Calculated properties

| crystal | symmetry | case | method | result |
|---|---|---|---|---|
| ThSi(111) surface | #63 | - | r2SCAN+rVV10 | E_surf 1.37 J m⁻² |
| Zn2SnGeN4 | Pna21 | - | r2SCAN+rVV10 | magnetic moment per atom 0.00 Bohr magnetons per atom |
| Ba4Ag2As2SeS | P-3m1 | - | HSE | calculated electronic band gap 1.06 eV |
| MoSb11As12Te36 | #6 | - | r2SCAN+rVV10 | maximum atomic magnetic moment μ_max 2.11 μ_B; saturation magnetisation μ_0M_s 0.00 T; ferromagnetic stabilization energy relative to the lowest competing magnetic order -3 meV per magnetic atom |
| Sc5Se6S2 | #71 | - | r2SCAN+rVV10 | cell volume per atom 23.3 Å^3/atom |
| Gd3Be4ScAl4O16 | #6 | - | r²SCAN | cell volume per atom 10.4 Å^3/atom |
| thiogallate-type CdAl2S4 | - | substitutional Be impurity at the Al site | the study of a defect (r2SCAN+rVV10, against HSE06's band edges) | defect formation energy at mid-gap under the most favorable growth conditions 0.61 eV |
| PbZn16Hf15O48 | R3 | - | r²SCAN | cell volume per atom 11.6 Å^3/atom |